{"formula": "tetragonal Ru4NbTa3", "sg": "#139", "xc": "MACE-MPA-0 (machine-learned potential)", "VRH shear modulus G [GPa]": 67.24, "Young's modulus (Voigt–Reuss–Hill average) [GPa]": 182.4, "elastic modulus C11 [GPa]": 303.0, "elastic modulus C12 [GPa]": 178.6, "elastic modulus C13 [GPa]": 142.9, "elastic modulus C33 [GPa]": 370.6}
{"formula": "trigonal WTa4N4Cl4", "sg": "#156", "xc": "rev-vdW-DF2", "D_calc [g/cm3]": 8.165, "mean nearest-neighbour distance [Å]": 2.215, "lattice parameter a [Å]": 3.119, "c-axis lattice parameter [Å]": 26.69, "average distance from the W site to its 3 nearest neighbors [Å]": 2.429}
{"formula": "trigonal Al2LuScO6", "sg": "#164", "case": "+1.5% shear strain between [0001] and [1-100]", "xc": "PBE", "mean nearest-neighbour distance [Å]": 1.930, "minimum first-shell coordination distance d_min of Sc [Å]": 2.138, "longest Sc bond length in the first coordination shell [Å]": 2.153}
{"formula": "cubic IrSi2", "sg": "#225", "xc": "r2SCAN", "density of states within about 0.2 eV of the Fermi energy [states/eV per atom]": 0.320, "mean Fermi velocity ⟨vF⟩ [10⁵ m/s]": 8.628}
{"formula": "rhombohedral In2PAs", "sg": "#160", "xc": "PW91", "average volume per atom [Å^3/atom]": 28}
{"formula": "SrPbHf2O6", "sg": "Fm-3m", "xc": "PBEsol", "effective mass of electrons [m₀]": 0.36}
{"formula": "trigonal BiGaI", "sg": "#164", "xc": "PBE+D3(BJ)", "lattice parameter a [Å]": 4.320, "c-axis lattice parameter [Å]": 11.34, "D_calc [g/cm3]": 7.349, "mean nearest-neighbour distance [Å]": 2.955}
{"formula": "PtNi4Zn5", "sg": "C2/m", "case": "-3% uniaxial strain along [100]", "xc": "PBE", "remark": "doubtful: it includes the strain energy of another functional's geometry", "strain energy Es [meV/atom]": 7.802}
{"formula": "PbSnSSe", "case": "two-dimensional structure", "xc": "r2SCAN", "remark": "doubtful", "EA [eV]": 2.4}
{"formula": "cubic WNiPb2O6", "sg": "#225", "case": "-1% uniaxial strain along [001]", "xc": "PBEsol", "max. atomic spin moment ms [μB]": 1.585, "strain energy Es [meV/atom]": 0.701, "uniaxial stress (+ tensile, − compressive) [GPa]": -1.676}
{"formula": "Sr3PbTi2O9", "sg": "P-3m1", "xc": "LDA", "D_calc [g/cm3]": 6.316, "mean nearest-neighbour distance [Å]": 2.094, "lattice parameter a [Å]": 5.585, "c-axis lattice parameter [Å]": 6.909, "average distance from the Pb site to its 6 nearest neighbors [Å]": 2.089}
{"formula": "PbSnTe2", "case": "two-dimensional structure", "xc": "PBE+SOC", "remark": "doubtful", "VBM depth below vacuum [eV]": 4.1}